First-principles data

Compound & Symmetry & Theory & Result \\
\hline
Tl2Cu2S3 & Pnma & r2SCAN meta-GGA & nearest-neighbour bond length d(Cu–S) 2.26 Å; nearest-neighbour bond length d(Tl–S) 2.59 Å \\
BaLaCuSi$_{3}$ & Fmmm, orthorhombic & r2SCAN meta-GGA & nearest-neighbour bond length d(Cu–Si) 2.29 Å; nearest-neighbour bond length d(La–Si) 3.31 Å; nearest-neighbour bond length d(Ba–Si) 3.38 Å \\
MnFe$_{2}$Ru & F$\bar{4}$3m, cubic & r2SCAN meta-GGA & smallest iron–iron separation d$_{min}$ 2.56 Å; nearest-neighbour bond length d(Mn–Fe) 2.56 Å; nearest-neighbour bond length d(Mn–Ru) 2.56 Å \\
V$_{2}$CoPt$_{3}$ & Cmmm, orthorhombic & r2SCAN meta-GGA & nearest-neighbour bond length d(V–Co) 2.68 Å; nearest-neighbour bond length d(V–Pt) 2.68 Å; nearest-neighbour bond length d(Co–Pt) 2.70 Å \\
BaCuCmTe$_{3}$ & Cmcm, orthorhombic & r2SCAN+rVV10 & nearest-neighbour bond length d(Cu–Te) 2.64 Å; nearest-neighbour distance d(Cm–Te) 3.06 Å; nearest-neighbour bond length d(Ba–Te) 3.46 Å \\
Zr9Mo4Si & P63/mmc & r2SCAN meta-GGA & smallest molybdenum–molybdenum separation d$_{min}$ 2.73 Å; nearest-neighbour bond length d(Zr–Si) 2.73 Å; nearest-neighbour bond length d(Zr–Mo) 2.92 Å \\
LaMg$_{4}$In$_{15}$ & P4/mmm, tetragonal & r2SCAN meta-GGA & nearest-neighbour bond length d(Mg–In) 3.19 Å; smallest indium–indium separation d$_{min}$ 3.23 Å; nearest-neighbour bond length d(La–In) 3.27 Å \\
TiNbRu & Cmcm & r2SCAN meta-GGA & nearest-neighbour bond length d(Ti–Ru) 2.66 Å; smallest niobium–niobium separation d$_{min}$ 2.71 Å \\
YSc$_{2}$CuAl$_{3}$Ge$_{2}$ & Amm2, orthorhombic & r2SCAN meta-GGA & nearest-neighbour bond length d(Cu–Al) 2.51 Å; nearest-neighbour bond length d(Al–Ge) 2.61 Å; nearest-neighbour bond length d(Sc–Cu) 2.70 Å; nearest-neighbour bond length d(Y–Cu) 2.84 Å \\
Cs$_{2}$NaInH$_{6}$ & Fm$\bar{3}$m, cubic & r2SCAN meta-GGA & nearest-neighbour bond length d(In–H) 1.97 Å; nearest-neighbour bond length d(Na–H) 2.45 Å; nearest-neighbour bond length d(Cs–H) 3.14 Å \\
In$_{5}$Sn & C2/m, monoclinic & r2SCAN meta-GGA & smallest indium–indium separation d$_{min}$ 3.06 Å; nearest-neighbour bond length d(In–Sn) 3.06 Å \\
CsLiCdBr4 & P21/m & r2SCAN+rVV10 & nearest-neighbour bond length d(Li–Br) 2.48 Å; nearest-neighbour bond length d(Cd–Br) 2.56 Å; nearest-neighbour bond length d(Cs–Br) 3.49 Å \\
Eu$_{2}$GeO$_{4}$(CO$_{3}$) & P$\bar{1}$, triclinic & r2SCAN meta-GGA & nearest-neighbour bond length d(C–O) 1.28 Å; nearest-neighbour bond length d(Ge–O) 1.73 Å; nearest-neighbour bond length d(Eu–O) 2.30 Å \\
Sr$_{2}$Cu$_{3}$AgGa$_{4}$ & P$\bar{4}$m2, tetragonal & r2SCAN meta-GGA & nearest-neighbour bond length d(Cu–Ga) 2.52 Å; nearest-neighbour bond length d(Ag–Ga) 2.57 Å; nearest-neighbour bond length d(Sr–Ga) 3.30 Å \\
BaCa$_{2}$Ag$_{2}$ & I4/mmm, tetragonal & r2SCAN meta-GGA & smallest silver–silver separation d$_{min}$ 2.84 Å; nearest-neighbour bond length d(Ca–Ag) 3.18 Å; nearest-neighbour bond length d(Ba–Ag) 3.78 Å \\
CaCd$_{2}$Br$_{6}$ & C2/m, monoclinic & r2SCAN+rVV10 & nearest-neighbour bond length d(Cd–Br) 2.78 Å; nearest-neighbour bond length d(Ca–Br) 2.87 Å \\